{"formula": "LaLuGa2O6", "sg": "Ibca", "xc": "DFT (r2SCAN)", "formation energy from the elements [eV per atom]": -2.96}
{"formula": "RuPoBr6", "sg": "P-1", "xc": "HSE06+D3", "formation energy from the elements [eV per atom]": -0.42}
{"formula": "YCuAlP", "sg": "P4/nmm", "xc": "r2SCAN+rVV10", "formation energy from the elements [eV per atom]": -0.83}
{"formula": "K3Mg2Mn4Zn6P9", "sg": "C2/m", "xc": "DFT (r2SCAN)", "formation energy from the elements [eV per atom]": -0.49}